Computed values

HSE12s run on C3NSc8 (#166) finished: density of states within about 0.4 eV of the Fermi level = 0.348 states/eV per atom
r2SCAN run on AuBaMg(101) surface (#129), 7.9 Å thick finished: calculated band gap = 0.00 eV
HSE12 run on La6Al2O (Fm-3m), neutral Al vacancy, 36-atom cell finished: density of states within about 0.4 eV of the Fermi level = 0.717 states/eV per atom
r2SCAN run on ordered InAs0.2Sb0.8 (#8), neutral As on the In site (next to 2 As and 2 Sb), 30-atom supercell, referenced to the pure elements finished: formation energy = 1.66 eV
HSE06 run on AgBiSr2 (#225), neutral interstitial H atom, 32-atom supercell, referenced to the pure elements (remark: doubtful: it includes the strain energy of another functional's geometry) finished: formation energy = 0.66 eV
PBEsol run on CoHf3TaZr (#44) finished: magnetic moment = 0.00 μB/atom
r2SCAN+D3(BJ)-ATM run on As2Ga3In2N3(010) surface (#8), 7.2 Å thick finished: ionization potential = 5.26 eV
BEEF-vdW run on Fe4Ge2Yb(001) surface (#136), 9.4 Å thick (remark: 4f moments left out) finished: magnetic moment = 1.13 μB/atom
LDA run on Fe4Al3Si (P4/mmm) (remark: doubtful: it includes the strain energy of another functional's geometry) finished: formation energy = -0.51 eV/atom
TM run on Sr2AgCu3Sb4 (P-4m2), neutral Cu vacancy (4-fold site), 30-atom cell finished: density of states within about 0.4 eV of the Fermi level = 0.361 states/eV per atom
HSE06 run on CaO3Sr2(10-10) surface (#164), 6.1 Å thick finished: electron affinity = 1.84 eV
r2SCAN run on CdCl6Rb2Sn (#148), Ca at the Rb position, 1/8 substitution finished: change in volume per atom = 0.366 %
r2SCAN+SOC run on Ti2Ta2C3 (C2/m), (001) surface, 5.2 Å film finished: surface energy = 2.40 J/m2
HSE06 run on CaY2Ag6 (P6/mmm), neutral Y vacancy, 27-atom cell, from the pure elements (remark: doubtful: it includes the strain energy of another functional's geometry) finished: formation energy = 2.25 eV
PBEsol run on FeNi5(110) surface (#47), 8.0 Å thick finished: density of states within about 0.2 eV of the Fermi level = 1.248 states/eV per atom, spin polarisation near the Fermi level = -77.43 %, largest spin moment on one atom = 2.864 μB
r2SCAN run on Cd7S5Se3Zn (#156), neutral S on the Se site (site 3 of 3), 48-site supercell finished: calculated widest gap near the Fermi level = 1.131 eV, calculated gap between filled and empty levels = 1.131 eV